trigonal MgHgSe$_2$(11$\bar{2}$0) slab [P3m1, no. 156], film thickness 8.5 Å by WC → γ$_{surf}$ 0.32 J/m2